Calculated properties

r2SCAN+U gives Mg2MnO4 (#65) a mean Bader basin volume (Mg) of 4.6 Å³, a mean Bader basin volume (Mn) of 6.6 Å³ and a mean Bader basin volume (O) of 14.1 Å³.
r²SCAN predicts that Pd3Ag2Sn (#65) has a mean Bader basin volume (Pd) of 17.0 Å³, a mean Bader basin volume (Ag) of 16.0 Å³ and a mean Bader basin volume (Sn) of 16.2 Å³.
r²SCAN predicts that Ca6Co(CN2)2N3 (P21212) has a mean Bader basin volume (Ca) of 12.8 Å³, a mean Bader basin volume (Co) of 20.6 Å³, a mean Bader basin volume (C) of 6.0 Å³ and a mean Bader basin volume (N) of 17.8 Å³.
r²SCAN gives Pb3Si2B6O16 (P-1) a mean Bader basin volume (Pb) of 20.6 Å³, a mean Bader basin volume (Si) of 2.7 Å³, a mean Bader basin volume (B) of 1.3 Å³ and a mean Bader basin volume (O) of 13.7 Å³.
r²SCAN predicts that GdBiF6 (Amm2) has a mean Bader basin volume (Gd) of 13.7 Å³, a mean Bader basin volume (Bi) of 15.3 Å³ and a mean Bader basin volume (F) of 12.5 Å³.
r²SCAN gives NbCrMnAl (F-43m) a mean Bader basin volume (Nb) of 15.3 Å³, a mean Bader basin volume (Cr) of 14.1 Å³, a mean Bader basin volume (Mn) of 15.9 Å³ and a mean Bader basin volume (Al) of 10.3 Å³.
r2SCAN+rVV10 predicts that C9H10NO9Sm (P-1) has a mean Bader basin volume (N) of 13.4 Å³, a mean Bader basin volume (H) of 4.1 Å³, a mean Bader basin volume (Sm) of 14.7 Å³, a mean Bader basin volume (C) of 7.9 Å³ and a mean Bader basin volume (O) of 16.4 Å³.
r2SCAN+rVV10 predicts that BaAu2GeSe2S2 (#5) has a mean Bader basin volume (Ba) of 28.2 Å³, a mean Bader basin volume (Au) of 26.5 Å³, a mean Bader basin volume (Ge) of 14.0 Å³, a mean Bader basin volume (Se) of 30.1 Å³ and a mean Bader basin volume (S) of 26.5 Å³.